AgBSe2 (space group C2/c)
functional: PBEsol0
theoretical Eg: 2.87 eV

AlZn3Mg2 (space group R-3m), -1.6% equibiaxial strain in (0001)
functional: N12
remark: doubtful
strain energy: 3.139 meV per atom

NiWO4 (space group P2/c), -2% biaxial strain in the (001) plane
functional: DFT (PBEsol)
remark: not the ground state
lowest ω_opt(Γ) (< 0 if imaginary): 98.87 cm-1

AlMo5 (space group Cmmm)
functional: DFT (r2SCAN)
volumetric mass density: 9.089 g/cc
nearest-neighbor distance averaged over all atoms: 2.695 Å
unit-cell edge length a: 4.401 Å
b lattice parameter: 13.19 Å
length of lattice vector c: 3.191 Å
average distance from the Mo site to the atoms in its nearest-neighbour shell: 2.873 Å